Calculations on CsMg4PAs2 (P4/mmm) with PET-MAD-S 1.6+D3(BJ) (machine-learned potential) yield a Voigt–Reuss–Hill shear modulus of 25.29 GPa, a polycrystalline Young's modulus (Hill) of 60.14 GPa, a single-crystal elastic constant C11 of 89.69 GPa, a single-crystal elastic constant C12 of 15.42 GPa, a single-crystal elastic constant C13 of 10.99 GPa and a single-crystal elastic constant C33 of 48.71 GPa.
Calculations on Ta6AlSn (Pm-3) with MACE-MPA-0 (machine-learned potential) yield a Voigt–Reuss–Hill shear modulus of 70.83 GPa, a polycrystalline Young's modulus (Hill) of 188.0 GPa, a single-crystal elastic constant C11 of 306.4 GPa, a single-crystal elastic constant C12 of 118.4 GPa, a single-crystal elastic constant C44 of 58.55 GPa and a polycrystalline Poisson's ratio ν (Hill average) of 0.327.
With PET-MAD-S 1.6+D3(BJ) (machine-learned potential), we obtain for Zn2PAt (I-42d) a Voigt–Reuss–Hill shear modulus of 19.93 GPa, a polycrystalline Young's modulus (Hill) of 52.12 GPa, a single-crystal elastic constant C11 of 60.80 GPa, a single-crystal elastic constant C12 of 33.01 GPa, a single-crystal elastic constant C13 of 38.28 GPa and a single-crystal elastic constant C33 of 68.19 GPa.
With PET-OMat-S (machine-learned potential), we obtain for ordered ScTe0.5Se0.5 (R-3m) a Voigt–Reuss–Hill shear modulus of 33.05 GPa, a polycrystalline Young's modulus (Hill) of 85.66 GPa, an energy per atom referenced to the P63/mmc structure of 54.16 meV/atom, a polycrystalline Poisson's ratio ν (Hill average) of 0.296, a polycrystalline longitudinal sound velocity of 4.621 km/s and a transverse wave speed cT in a polycrystalline solid of 2.488 km/s.
With MACE-MPA-0 (machine-learned potential), we obtain for SrCuSn3 (I4mm) a Voigt–Reuss–Hill shear modulus of 11.08 GPa, a polycrystalline Young's modulus (Hill) of 30.88 GPa, a single-crystal elastic constant C11 of 57.78 GPa, a single-crystal elastic constant C12 of 44.14 GPa, a single-crystal elastic constant C13 of 41.83 GPa and a single-crystal elastic constant C33 of 66.63 GPa.
Calculations on Cu3NiSc4 (P4/mmm) with PET-OMat-S (machine-learned potential) yield a Voigt–Reuss–Hill shear modulus of 35.74 GPa, a polycrystalline Young's modulus (Hill) of 94.85 GPa, a single-crystal elastic constant C11 of 123.9 GPa, a single-crystal elastic constant C12 of 74.64 GPa, a single-crystal elastic constant C13 of 76.13 GPa and a single-crystal elastic constant C33 of 119.9 GPa.
With PET-OMat-S (machine-learned potential), we obtain for NiZnLa2Sb2 (P-6m2) a Voigt–Reuss–Hill shear modulus of 36.95 GPa, a polycrystalline Young's modulus (Hill) of 94.67 GPa, a single-crystal elastic constant C11 of 122.1 GPa, a single-crystal elastic constant C12 of 63.23 GPa, a single-crystal elastic constant C13 of 46.11 GPa and a single-crystal elastic constant C33 of 100.8 GPa.
Calculations on AlAsO4 (I-4) with r2SCAN meta-GGA yield a Voigt–Reuss–Hill shear modulus of 18.37 GPa, a polycrystalline Young's modulus (Hill) of 43.28 GPa, a single-crystal elastic constant C11 of 58.15 GPa, a single-crystal elastic constant C12 of -14.11 GPa and a single-crystal elastic constant C13 of 17.47 GPa.